DFT results

Calculations on Al2Ga3Sb3Se3 (Pmm2) with AM05 (remark: doubtful: it includes the strain energy of another functional's geometry) yield an excess enthalpy over a mechanical mixture of Pmm2 Al$_5$Sb$_3$Se$_3$ and Pmm2 Ga$_5$Sb$_3$Se$_3$ of 19.31 meV atom⁻¹.
Calculations on NaSbSeS (P2/m) with HSE06 yield an optical transition energy (median) of 4.240 eV.